Computed values

Nb4Ta3Mo2 (P-3m1), on the lattice of Nb4W3Mo2
functional: MS1
remark: doubtful
electronic density of states near the Fermi level (within about 0.2 eV): 0.952 states/eV per atom

Re-Ga compound Re5Ga (Cmmm)
functional: HSE06 hybrid DFT
electronic density of states near the Fermi level (within about 0.2 eV): 0.627 states/eV per atom

Ca6Cd2N (calcium cadmium nitride) (Fm-3m), +1% biaxial strain in the (111) plane, other dimensions held
functional: BEEF-vdW
electronic density of states near the Fermi level (within about 0.2 eV): 0.809 states/eV per atom
strain energy per atom: 1.173 meV atom⁻¹
avg. in-plane stress (+ = tension): 0.688 GPa

Pd-Au-Ni compound PdAu5Ni4 (Cmmm)
functional: r2SCAN meta-GGA
electronic density of states near the Fermi level (within about 0.2 eV): 0.952 states/eV per atom
near-E_F spin polarization: -66.57 %
G_H: 31.47 GPa
polycrystalline Young's modulus (Hill): 88.88 GPa
largest local spin magnetic moment μ_spin: 0.711 μ_B
Poisson's ratio (Hill): 0.412

Ti-Co compound Ti5Co3 (P4/mmm)
functional: MS1
electronic density of states near the Fermi level (within about 0.2 eV): 0.706 states/eV per atom
near-E_F spin polarization: 12.34 %
largest local spin magnetic moment μ_spin: 1.332 μ_B

Ag-Pt compound AgPt7 (R-3m)
functional: DFT (PBEsol)
electronic density of states near the Fermi level (within about 0.2 eV): 1.546 states/eV per atom

Sr3PtAl2InSn2 (Amm2)
functional: r2SCAN meta-GGA
electronic density of states near the Fermi level (within about 0.2 eV): 0.404 states/eV per atom

Nd3Pt2In3 (P-62m)
functional: GAM
remark: doubtful
electronic density of states near the Fermi level (within about 0.2 eV): 3.200 states/eV per atom